We ran PBEsol on r2SCAN+rVV10 geometries on rutile TiO2 with 1 Be for Ti and 2 F for O in 8 formula units (lowest arrangement found, stress-free, space group Cm, the ideal rutile cell's axes a ≤ b) (remark: not checked against measurements) and found that its mean Born effective charge Z*aa of O is -2.73 e, its mean Born effective charge Z*bb of O is -2.64 e, its mean Born effective charge Z*cc of O is -3.48 e, its mean Born effective charge Z*aa of F is -1.88 e, its mean Born effective charge Z*bb of F is -1.94 e and its mean Born effective charge Z*cc of F is -1.45 e. We ran transition-state theory on r2SCAN+rVV10 on the reaction O-[C4H12NSi]* + MoOCl4 → O-MoCl4(O[C4H12NSi])* at a full inhibitor layer of bis(dimethylamino)dimethylsilane (bound by SiMe2(NMe2)2 + H* → SiC4H12N* + C2H7N; 2.1 per nm²), less one molecule per cell, on amorphous SiO₂ surface bearing 4.1 OH groups per nm² (1.45 nm² supercell, gas pressure 10 Pa) (remark: not checked against measurements; one patch of a glass that a learned potential made; the adsorbed precursor is ionized, so this holds only at about one per cell; the product can fall back, so it assumes a further step that takes 1 s; the reference layer relaxed to a lower form; the slab has a lower form; with estimated vibrations) and found that its lg(r_net / s⁻¹) per site, competing pathways excluded, T = 250 °C is -15.0, its lg(r_net / s⁻¹) per site, competing pathways excluded, T = 400 °C is -13.8 and its lg(r_net / s⁻¹) per site, competing pathways excluded, T = 550 °C is -13.7. When a free-standing 0.93 nm diameter [111] nanowire of Al3Sc in Pm-3m (28 atoms per repeat, as Al21Sc7, 300 K, current along the wire) is calculated with PBEsol on rescaled r2SCAN geometries (remark: not checked against measurements; the k-mesh may miscount a channel; run without spin, though it may be magnetic), the ballistic conductance Gb with EF shifted by -0.2 eV is 3.66 G₀, the ballistic conductance Gb with EF shifted by -0.1 eV is 1.74 G₀, the ballistic conductance Gb with EF shifted by +0.1 eV is 1.55 G₀ and the ballistic conductance Gb with EF shifted by +0.2 eV is 2.86 G₀. We ran detailed balance with unit sticking on r2SCAN+rVV10//rev-vdW-DF2 on HCHO adsorbed on Si-terminated t-MoSi₂(112) (remark: the same calculation in rev-vdW-DF2 missed its lab check on binding energies) and found that its log10(kd/s⁻¹) for desorption at 200 °C is -3.1, its log10(kd/s⁻¹) for desorption at 300 °C is 0.5 and its log10(kd/s⁻¹) for desorption at 400 °C is 2.9.